Calculations on HfCl4 adsorbed on a full inhibitor layer of phenylphosphonic acid (bound by PhPO3H2 + OH* → PC6H5O3* + H* + H2O; 3.3 per nm²), less one molecule per cell, on a-HfO2 (6.7 OH/nm²) (A = 1.19 nm², P = 10 Pa) with transition-state theory on r2SCAN+rVV10 (remark: not checked against measurements; one patch of a glass that a learned potential made; with estimated vibrations) yield a log10 of the equilibrium fractional coverage by the intact molecule at 250 °C, ignoring reactions of -0.1.
Calculations on the reaction Ru(EtCp)2 → C14H17Ru* + H* (by C-H scission; Ru(EtCp)2 = bis(ethylcyclopentadienyl)ruthenium) at a full inhibitor layer of 1-hexene (bound by BuCHCH2 → C6H11* + ½ H2; 4.4 per nm²) on clean ruthenium (0001) surface (A = 1.57 nm², P = 10 Pa) with transition-state theory on rev-vdW-DF2//r2SCAN+rVV10 (remark: not checked against measurements; with estimated vibrations) yield an Arrhenius activation energy for reaction from the adsorbed state (250 °C) of 1.88 eV, a lg(k/s⁻¹) for the reaction starting from the adsorbed state, 250 °C of -5.2, a log10(k_rev/s⁻¹) at 250 °C of 7.3 and a log10 of the reaction probability at 250 °C of -18.9.
With RPBE//r2SCAN+rVV10, we obtain for the reaction Mn(EtCp)2 → C14H17Mn* + H* (by C-H scission, on the surface's metal atoms; Mn(EtCp)2 = bis(ethylcyclopentadienyl)manganese) on bare TiN(100) (1.16 nm² cell) (remark: r2SCAN+rVV10 missed its lab check on barriers; crowded by its periodic images; the gas's spin state is unsure) an energy of the transition state with respect to the separated reactants of 0.50 eV.
Calculations on the reaction O-H* + Hf(MeCp)2Me(OMe) → O-Hf(MeCp)2(OMe)* + CH4 (Hf(MeCp)2Me(OMe) = methoxo(methyl)bis(methylcyclopentadienyl)hafnium) on α-cristobalite SiO2(101) surface with a single-silanol density of 4.9 nm⁻² (in-plane cell area 1.63 nm²) with r2SCAN+rVV10 yield a Bader charge of the reacting O atom at the transition state of -1.50 e, a Bader charge of the reacting H atom at the transition state of 0.53 e, a Bader charge of the reacting Hf atom at the transition state of 2.31 e and a Bader charge of the reacting C atom at the transition state of -0.48 e.
With transition-state theory on optB88-vdW//r2SCAN+rVV10, we obtain for the reaction HfCp2Me2 → HfC11H13* + CH3* (HfCp2Me2 = bis(cyclopentadienyl)dimethylhafnium) at a full inhibitor layer of pyridine (bound by pyridine → C5H4N* + ½ H2; 4.7 per nm²) on bare Cu(111) (1.48 nm² cell, gas at 10 Pa) (remark: not checked against measurements; a structure isn't fully relaxed; a surface atom is drawn up, over an unknown barrier; from a constrained structure, not a true saddle; the final products' energy is unknown; the inhibitors move aside, over an unknown barrier; with estimated vibrations) a log10(r_net / s⁻¹) per site at 150 °C, competing reactions neglected of -50.6, a log10(r_net / s⁻¹) per site at 250 °C, competing reactions neglected of -41.3 and a log10(r_net / s⁻¹) per site at 350 °C, competing reactions neglected of -35.0.
With transition-state theory on rev-vdW-DF2//r2SCAN+rVV10, we obtain for the reaction Ru(dmbd)(CO)3 → RuC9H10O3* (in which its C bonds to the surface's N; Ru(dmbd)(CO)3 = tricarbonyl(2,3-dimethylbutadiene)ruthenium) on bare cubic TaN(100), distorted (1.54 nm² cell, gas at 10 Pa) (remark: this method missed its lab check on sticking probabilities; a structure isn't fully relaxed; includes a rearrangement of the surface; its electronic state is in doubt; the adsorbed molecule has a nearly broken bond; the ideal slab's distortion is peculiar to this cell; the product can fall back, so it assumes a further step that takes 1 s; with estimated vibrations) a log10(r_net / s⁻¹) per site at 150 °C, competing reactions neglected of -3.5, a log10(r_net / s⁻¹) per site at 250 °C, competing reactions neglected of -2.7, a log10(r_net / s⁻¹) per site at 350 °C, competing reactions neglected of -2.1 and a log10(r_net / s⁻¹) per site at 450 °C, competing reactions neglected of -1.8.
With rev-vdW-DF2//r2SCAN+rVV10, we obtain for the reaction O-H* + MoCl5 → O-MoCl4* + HCl at a full inhibitor layer of octylphosphonic acid (bound by OctPO3H2 → OctPO3H2*; 4.5 per nm²), less one molecule per cell, on a-Al2O3 (7.2 OH/nm²) (in-plane cell area 1.11 nm²) (remark: not checked against measurements; a product has no bond to the surface, and might desorb; a surface atom is drawn up, over an unknown barrier; one patch of a glass that a learned potential made; the reference layer relaxed to a lower form; the slab has a lower form) an energy of the separated products relative to the separated reactants of -0.47 eV.
Calculations on the reaction [C4H9S]* + Mo(NMe2)4 → NMe2* + [C4H9S]Mo(NMe2)3 (Mo(NMe2)4 = tetrakis(dimethylamido)molybdenum) at a full inhibitor layer of butanethiol (bound by BuSH → C4H9S* + ½ H2; 6.1 per nm²), less one molecule per cell, on bare W(110) (1.48 nm² cell) with rev-vdW-DF2//r2SCAN+rVV10 (remark: not checked against measurements; from a constrained structure, not a true saddle; the reference layer relaxed to a lower form) yield an energy of the transition state with respect to the separated reactants of 5.36 eV and an activation barrier relative to the adsorbed state of 5.86 eV.